Task: estimate the rev-vdW-DF2 result for Hf(NH3)F4 adsorbed on Hf/N-terminated HfN(100) (remark: the program warned about an electronic state).
Answer: d_min(Hf–N), adsorbate Hf to surface N 2.07 Å, shortest Hf(adsorbate)–Hf(surface) bond length 3.18 Å, d_min(F–Hf), adsorbate F to surface Hf 2.28 Å, Hf–F bond length in the adsorbate 2.07 Å, Hf–N bond length in the adsorbate 2.40 Å and N–H bond length in the adsorbate 1.02 Å